Computed values

According to HSE06, interstitial H near the interface of SiO2 on Si(111) (9.0 Å into the Si from interface 2, bonded to 2 Si at charge +1, bonded to 1 Si at charge -1) (remark: one site in one model; shallow levels aren't counted) has a stable charge with the Fermi level at the VBM of Si of 1 e and a stable charge with the Fermi level at the CBM of Si of -1 e.